First-principles data

(NH₄)₂FeCl₅·H₂O (Pnma) by r2SCAN+U+rVV10 => principal EFG component Vzz at the N site 0.176 ×10²¹ V/m², quadrupole asymmetry parameter for nitrogen 0.48, abs(CQ) for N 0.087 MHz, highest zero-field quadrupole resonance frequency of the N nuclei 0.076 MHz, principal EFG component Vzz at the Fe site 2.43 ×10²¹ V/m², quadrupole asymmetry parameter for iron 0.33
BiInTeO6 (P-31c) by r2SCAN => abs(CQ) for O 6.54 MHz, highest zero-field quadrupole resonance frequency of the O nuclei 1.76 MHz
Ag6Mo2O7ClF3 (P3m1) by r2SCAN shifted to the HSE06 gap => direct absorption edge (α = 1 μm⁻¹) 3.69 eV, theoretical offset of the absorption onset above the band gap 0.55 eV, direct absorption edge (α = 10 μm⁻¹) 3.89 eV, direct optical absorption coefficient α at λ = 589 nm 0.00 per μm, ideal solar conversion efficiency of a 0.5 micron thick PV cell without phonon-assisted absorption 0.6 %
HoCoGe (Pnma) by r2SCAN => average partial charge on holmium by Bader partitioning 1.50 e, average partial charge on cobalt by Bader partitioning -0.50 e, average partial charge on germanium by Bader partitioning -0.99 e
barium copper zinc fluoride BaCuZn₂F₈ (P1̄) by HSE06 => theoretical energy band gap 4.74 eV
AlC₂PV₄ (P6̄m2) by r2SCAN => ΔHf -0.69 eV/atom
hafnium palladium gallium antimonide Hf₂Pd₂GaSb (I4̄2d) by r2SCAN => energy offset between the first and second valence bands 0.00 eV
scandium titanium arsenide ScTiAs (P4/nmm) by r2SCAN => elastic shear modulus 69.0 GPa, modulus of elasticity in tension 173 GPa, lateral contraction ratio ν 0.25, density ρ 5.20 g/cm³, K 115 GPa, universal anisotropy factor AU 0.58